crystal  symmetry  case  theory  remark  result  measured
Cu4SnP10  R3m  Ge substituting for P (site 1 of 4), 1 in 20  r2SCAN+rVV10  doubtful: it includes the strain energy of another functional's geometry  energy of substitution 1.26 eV  -
NaCrN2  I-42d, no. 122  neutral Na vacancy, 32 atoms per supercell  DFT-PBE  -  density of electronic states g(E) within roughly 0.4 eV on either side of the Fermi level 0.429 states/eV per atom; spin polarisation near the Fermi level 22.08 %; total spin magnetic moment of the cell 5.025 μ_B; highest spin moment of any atom 0.713 μ_B  -
CuBi(11-20) slab  P63/mmc, no. 194  8.7 Å thick film  DFT-PBEsol  -  E_vac − EF 4.26 eV  -
Hg4CdSeTe4(11-20) slab  R3m, no. 160  9.1 Å thick film  DFT-PBEsol  -  electron affinity (EA) 4.31 eV  -
PdAu  P4/nmm  (100) surface, 8.6 Å film  DFT-PBE  -  density of electronic states g(E) within roughly 0.2 eV on either side of the Fermi level 0.999 states/eV per atom  -
Cd5MgS5Se(10-10) slab  P31m, no. 157  18.6 Å thick film  r2SCAN+D3(BJ)-ATM  -  electron affinity (EA) 4.22 eV  -
CdZnS2(11-20) slab  R3m, no. 160  3.9 Å thick film  HSE06@PBE  -  calculated direct gap Eg,dir 3.438 eV  -
In3PAsSb(100) slab  Imm2, no. 44  4.4 Å thick film  DFT-PBEsol  -  calculated direct gap Eg,dir 0.978 eV  -
AlIn5N6  P31m, no. 157  -  DFT-PBE  -  bulk modulus K 132 GPa  -
GaAlN2  P3m1, no. 156  neutral Ga vacancy (site 1 of 2), vs. pure elements, 32 atoms/cell  DFT (LDA)  doubtful: it includes the strain energy of another functional's geometry  formation enthalpy 7.74 eV  -
Si3H  P-3m1, no. 164  2D slab, layer count 1  DFT (r2SCAN)  -  calculated E_gap 1.11 eV  -
Al3InO6  Pc, no. 7  -  DFT-PBE  -  electron effective mass m* 0.33 m_0  -
ZrTiSe4  P2/m, no. 10  ε_biaxial = +2.4%, strain plane (100)  DFT (r2SCAN)  -  density of electronic states g(E) within roughly 0.4 eV on either side of the Fermi level 0.162 states/eV per atom  -
Co2LiCuO8  Immm, no. 71  -  DFT-PBEsol  -  volumetric mass density 4.814 g/cm^3; nearest-neighbor distance averaged over all atoms 1.817 Å; lattice parameter along the a axis 5.660 Å; lattice parameter b 6.071 Å; lattice constant c 6.350 Å; average distance d_avg from Cu to the 6 nearest atoms 1.925 Å  -
molybdenum mononitride  P63/mmc, no. 194  C substitutional on N, substitution level 1/16  SevenNet-0 (machine-learned potential)  -  energy of substitution 0.40 eV  -
Ga2AlP2As(010) slab  Imm2, no. 44  3.9 Å thick film  PBE0@PBE  -  electron affinity (EA) 2.92 eV  -
MoSi2-type Au2Al(001) slab  I4/mmm, no. 139  4.4 Å thick film  MACE-MPA-0 (machine-learned potential)  -  E_surf 0.95 J m⁻²  -
TiReSi(10-10) slab  P-62m, no. 189  19.5 Å thick film  DFT (r2SCAN)  -  density of electronic states g(E) within roughly 0.2 eV on either side of the Fermi level 0.427 states/eV per atom  -
C54 TiSi2  Fddd  -  MS2  -  density of electronic states g(E) within roughly 0.2 eV on either side of the Fermi level 0.345 states/eV per atom  -
zinc iron oxide  I41/amd, no. 141  -  PBEsol+U  -  highest spin moment of any atom 4.216 μ_B  ZnFe2O4 (spinel, Fd-3m): ordered moment 4 μB (for Fe, extrapolated to 0 K)
HfZrTi2O8  Pm, no. 6  -  DFT-PBE  -  volume 19.0 Å³ per atom  -
Hf2Ta2NbC5  C2/m, no. 12  B substitutional on C (next to 1 Hf, 2 Nb and 3 Ta), substitution level 1/15  rev-vdW-DF2  -  density of electronic states g(E) within roughly 0.4 eV on either side of the Fermi level 0.286 states/eV per atom  -
zeta′-Au5Sn  R32, no. 155  Al substitutional on Sn, substitution level 1/4  DFT (LDA)  doubtful  density of electronic states g(E) within roughly 0.4 eV on either side of the Fermi level 0.289 states/eV per atom  -
LaYPd5Zn5  P3m1  In substituting for Zn (site 3 of 3), 1 in 15  DFT (r2SCAN)  -  density of electronic states g(E) within roughly 0.4 eV on either side of the Fermi level 0.410 states/eV per atom  -
rutile vanadium(IV) oxide(100) slab  P42/mnm, no. 136  6.9 Å thick film  DFT (LDA)  doubtful  density of electronic states g(E) within roughly 0.2 eV on either side of the Fermi level 0.869 states/eV per atom  -
CsLiAu2S2  C2/m, no. 12  -  mBJ  -  orientationally averaged effective hole mass (harmonic average) 1.481 m_0  -
Ag4Pb2SiGeS8  C2, no. 5  -  DFT (LDA)  doubtful: it includes the strain energy of another functional's geometry  alloy formation enthalpy from the Aem2 parent compounds Ag2PbGeS4 and Ag2PbSiS4 -0.616 meV atom⁻¹  -
HfZr3Si4S4  I4mm, no. 107  -  PET-MAD-S 1.6+D3(BJ) (machine-learned potential)  -  shear sound speed (polycrystalline) 3.909 km s⁻¹; elastic-constant Debye temperature TD 504.2 K  -
indium metal  -  film, in (001) orientation,, ca. 11 Å thick, outermost indium exchanged for silver  DFT-PBEsol  -  nearest-neighbor distance averaged over all atoms 2.942 Å; thickness between the outermost atoms 7.780 Å; substituent–host nearest-neighbor distance in the film 2.845 Å  -
WCrO6  P4/n  sheet, 1 layer  rev-vdW-DF2  -  nearest-neighbor distance averaged over all atoms 1.721 Å; thickness between the outermost atoms 8.457 Å; lattice parameter along the a axis 4.933 Å  -
Ga2Al2NSb3  P-4m2, no. 115  -  DFT-PBEsol  -  density of electronic states g(E) within roughly 0.4 eV on either side of the Fermi level 0.198 states/eV per atom  -
YScIn2N4  C2/m  -  DFT-PBEsol  -  ΔHf -0.90 eV per atom  -